| Crystal | Case | Method | Remark | Result |
|---|---|---|---|---|
| initially bare NiSi(010), in the setting Pnma, whose b is the shortest axis, after adsorbing 3.5 I per nm² | reaction I(g) → I(surface), 1.13 nm² cell | r2SCAN+rVV10 | not checked against measurements; a rebuilt layer, which a real surface needn't reach; the starting surface has a lower form | mean reaction energy (from zero up to this coverage) -2.78 eV |
| Br adsorbed on clean Si(100)-p(2×2) with tilted dimers, 13.5 atoms/nm² | reaction HBr(g) → Br(surface) + 1/2 H2(g), 1.18 nm² supercell | HSE06//r2SCAN+rVV10 | r2SCAN+rVV10 missed its lab check on metals; a rebuilt layer, which a real surface needn't reach | mean reaction energy (from zero up to this coverage) -0.96 eV |
| initially bare GaN(101̄0), after replacing 4.1 N per nm² by 3 Cl each | reaction N(surface) + 3/2 Cl2(g) → 3 Cl(surface) + 1/2 N2(g), 0.99 nm² supercell | RPBE//r2SCAN+rVV10 | not checked against measurements; a rebuilt layer, which a real surface needn't reach | mean reaction energy (from zero up to this coverage) -4.39 eV |
| F/Al(100) with 25.1 F atoms nm⁻² adsorbed on the originally clean surface | reaction F(g) → F(surface), 1.27 nm² supercell | rev-vdW-DF2//r2SCAN+rVV10 | r2SCAN+rVV10 missed its lab check; a rebuilt layer, which a real surface needn't reach | mean reaction energy (from zero up to this coverage) -5.91 eV |
| Mo(110), with half a layer of O in threefold hollows (2×1), after adsorbing 14.3 F per nm² | reaction F(g) → F(surface), 1.12 nm² cell | RPBE//r2SCAN+rVV10 | r2SCAN+rVV10 missed its lab check; a rebuilt layer, which a real surface needn't reach | mean reaction energy (from zero up to this coverage) -3.93 eV |
| Ir(111), with a quarter layer of O in fcc hollows (2×2), after adsorbing 7.9 Cl per nm² | reaction HCl(g) → Cl(surface) + 1/2 H2(g), 1.02 nm² supercell | r2SCAN+rVV10 | this method missed its lab check | mean reaction energy (from zero up to this coverage) -0.45 eV |
| originally adsorbate-free (111) facet of bixbyite In₂O₃ after an uptake of 5.1 HBr per nm² | reaction HBr(g) → HBr(surface, split or whole), 1.78 nm² supercell | rev-vdW-DF2//r2SCAN+rVV10 | not checked against measurements; a rebuilt layer, which a real surface needn't reach | mean reaction energy (from zero up to this coverage) -1.74 eV; mean reaction energy (from 3.4 per nm² up to this coverage) -1.26 eV |
| Cl-adsorbed β-Si₃N₄(101̄0) (3.0 atoms/nm² added to the pristine surface) | reaction Cl(g) → Cl(surface), 1.32 nm² supercell | r2SCAN+rVV10 | not checked against measurements; a rebuilt layer, which a real surface needn't reach | mean reaction energy (from zero up to this coverage) -4.51 eV |
| hydroxylated α-Al₂O₃(0001) (15.3 nm⁻² bridging OH) with 15.3 nm⁻² of the OH exchanged for F | reaction OH(surface) + HF(g) → F(surface) + H2O(g), 1.37 nm² supercell | rev-vdW-DF2//r2SCAN+rVV10 | not checked against measurements | mean reaction energy (from zero up to this coverage) -0.43 eV; mean reaction energy (from 10.2 per nm² up to this coverage) -0.27 eV |
| originally adsorbate-free amorphous InGaZnO₄ following oxygen-to-chlorine exchange (3.4 O removed per nm², 2 Cl added per O removed) | reaction O(surface) + 2 HCl(g) → 2 Cl(surface) + H2O(g), 1.16 nm² supercell | rev-vdW-DF2//r2SCAN+rVV10 | not checked against measurements; a rebuilt layer, which a real surface needn't reach; one patch of a glass that a learned potential made | mean reaction energy (from zero up to this coverage) -2.28 eV; mean reaction energy (from 1.7 per nm² up to this coverage) -2.02 eV |
| H/Cu(100) with 15.8 H atoms nm⁻² adsorbed on the originally clean surface | reaction H(g) → H(surface), 1.01 nm² supercell | rev-vdW-DF2//r2SCAN+rVV10 | r2SCAN+rVV10 missed its lab check; a rebuilt layer, which a real surface needn't reach | mean reaction energy (from zero up to this coverage) -2.48 eV |
| H/Ru(0001) with 15.9 H atoms nm⁻² adsorbed on the originally clean surface | reaction 1/2 H2(g) → H(surface), 0.76 nm² supercell | rev-vdW-DF2//r2SCAN+rVV10 | r2SCAN+rVV10 missed its lab check | mean reaction energy (from zero up to this coverage) -0.55 eV; mean reaction energy (from 11.9 per nm² up to this coverage) -0.51 eV |
| H-covered InP(110) at a coverage of 4.1 H atoms/nm², starting from the clean surface | reaction 1/2 H2(g) → H(surface), 1.47 nm² supercell | (RPA+rSE)@PBEsol//r2SCAN+rVV10 | r2SCAN+rVV10 missed its lab check on metals | mean reaction energy (from zero up to this coverage) -0.15 eV |
| Si0.5Ge0.5(100)-(2×1), with one H on each dimer atom, after replacing 3.3 H per nm² by F | reaction H(surface) + HF(g) → F(surface) + H2(g), 1.23 nm² cell | rev-vdW-DF2//r2SCAN+rVV10 | r2SCAN+rVV10 missed its lab check on metals; one random arrangement of the alloy | mean reaction energy (from zero up to this coverage) -0.99 eV; mean reaction energy (from 1.6 per nm² up to this coverage) -0.98 eV |
| initially bare AlN(10-10), after adsorbing 6.5 Cl per nm² | reaction 1/2 Cl2(g) → Cl(surface), 0.93 nm² cell | RPBE//r2SCAN+rVV10 | not checked against measurements; a rebuilt layer, which a real surface needn't reach | mean reaction energy (from zero up to this coverage) -1.89 eV; mean reaction energy (from 4.3 per nm² up to this coverage) -2.43 eV |
| initially bare Ge(100), with buckled dimers (p(2×2)), after adsorbing 6.3 HF per nm² | reaction HF(g) → HF(surface, split or whole), 1.28 nm² cell | RPBE//r2SCAN+rVV10 | r2SCAN+rVV10 missed its lab check on metals; a rebuilt layer, which a real surface needn't reach | mean reaction energy (from zero up to this coverage) -0.64 eV; mean reaction energy (from 4.7 per nm² up to this coverage) -0.43 eV |
| initially unpassivated, dimerized diamond (100) in the symmetric (2×1) structure, after adsorbing 15.8 oxygen atoms per nm² | reaction H2O(g) → O(surface) + H2(g), 1.01 nm² supercell | r2SCAN+rVV10 | this method missed its lab check on metals; a rebuilt layer, which a real surface needn't reach; r2SCAN+rVV10's magnetism here may be an artefact | mean reaction energy (from zero up to this coverage) -0.53 eV |
| initially bare Rh(100), after adsorbing 0.9 O per nm² | reaction O(g) → O(surface), 1.15 nm² cell | rev-vdW-DF2//r2SCAN+rVV10 | r2SCAN+rVV10 missed its lab check | mean reaction energy (from zero up to this coverage) -5.28 eV |
| (0001)-oriented α-quartz SiO₂ taken from a bare surface of siloxane bridges to a loading of 2.8 adsorbed HF per nm² | reaction HF(g) → HF(surface, split or whole), 1.44 nm² supercell | HSE06//r2SCAN+rVV10 | not checked against measurements; a rebuilt layer, which a real surface needn't reach | mean reaction energy (from zero up to this coverage) -1.13 eV; mean reaction energy (from 1.4 per nm² up to this coverage) -1.03 eV |
| O/Pt(111) with 15.0 O atoms nm⁻² adsorbed on the originally clean surface | reaction H2O(g) → O(surface) + H2(g), 0.80 nm² supercell | RPBE//r2SCAN+rVV10 | r2SCAN+rVV10 missed its lab check; a rebuilt layer, which a real surface needn't reach; r2SCAN+rVV10's magnetism here may be an artefact | mean reaction energy (from zero up to this coverage) 1.96 eV |
| Br-covered RuAl(110) at a coverage of 1.0 Br atoms/nm², starting from the clean surface | reaction HBr(g) → Br(surface) + 1/2 H2(g), 1.00 nm² supercell | rev-vdW-DF2//r2SCAN+rVV10 | r2SCAN+rVV10 missed its lab check; r2SCAN+rVV10's magnetism here may be an artefact | mean reaction energy (from zero up to this coverage) -1.72 eV |
| reconstructed clean β-Ga₂O₃(010) surface after adsorption of 7.3 HF molecules per nm² | reaction HF(g) → HF(surface, split or whole), 1.37 nm² supercell | r2SCAN+rVV10 | not checked against measurements; a rebuilt layer, which a real surface needn't reach | mean reaction energy (from zero up to this coverage) -1.91 eV; mean reaction energy (from 5.1 per nm² up to this coverage) -1.45 eV |
| aminated monoclinic HfO₂(001) (3.8 bridging NH₂/nm², 3.8 bridging OH/nm²) after adsorption of 3.8 HCl/nm² | reaction HCl(g) → HCl(surface, split or whole), 1.05 nm² supercell | r2SCAN+rVV10 | not checked against measurements; a rebuilt layer, which a real surface needn't reach; the starting surface has a lower form | mean reaction energy (from zero up to this coverage) -1.88 eV; mean reaction energy (from 1.9 per nm² up to this coverage) -1.80 eV |
| initially bare TiN(100), after replacing 5.6 N per nm² by 2 O each | reaction N(surface) + 2 H2O(g) → 2 O(surface) + NH3(g) + 1/2 H2(g), 0.71 nm² supercell | rev-vdW-DF2//r2SCAN+rVV10 | not checked against measurements; a rebuilt layer, which a real surface needn't reach | mean reaction energy (from zero up to this coverage) -1.93 eV; mean reaction energy (from 2.8 per nm² up to this coverage) -2.48 eV |
| O-covered NiAl(110) at a coverage of 1.1 O atoms/nm², starting from the clean surface | reaction O(g) → O(surface), 0.92 nm² supercell | r2SCAN+rVV10 | this method missed its lab check | mean reaction energy (from zero up to this coverage) -6.11 eV |
| fluorinated m-ZrO₂(001), with 7.5 bridging F per nm², after adsorbing 1.9 HF per nm² | reaction HF(g) → HF(surface, split or whole), 1.07 nm² supercell | rev-vdW-DF2//r2SCAN+rVV10 | not checked against measurements | mean reaction energy (from zero up to this coverage) -1.41 eV; mean reaction energy (from 0.9 per nm² up to this coverage) -1.50 eV |
| hydroxylated anatase TiO₂(001) surface bearing 4.7 terminal OH/nm², after 0.8 OH/nm² were substituted by Cl | reaction OH(surface) + HCl(g) → Cl(surface) + H2O(g), 1.28 nm² supercell | r2SCAN+rVV10 | not checked against measurements; a rebuilt layer, which a real surface needn't reach | mean reaction energy (from zero up to this coverage) -0.08 eV |
| hydroxylated wurtzite ZnO(0001) carrying 5.6 μ-OH per nm², after 7.4 HF per nm² were adsorbed | reaction HF(g) → HF(surface, split or whole), 1.08 nm² supercell | r2SCAN+rVV10 | not checked against measurements; a rebuilt layer, which a real surface needn't reach; the polar slab has an unscreened field | mean reaction energy (from zero up to this coverage) -1.48 eV; mean reaction energy (from 5.6 per nm² up to this coverage) -0.99 eV |
| initially bare bixbyite Y2O3(111), after adsorbing 3.1 HCl per nm² | reaction HCl(g) → HCl(surface, split or whole), 1.94 nm² cell | RPBE//r2SCAN+rVV10 | not checked against measurements; a rebuilt layer, which a real surface needn't reach | mean reaction energy (from zero up to this coverage) -2.02 eV; mean reaction energy (from 1.5 per nm² up to this coverage) -1.44 eV |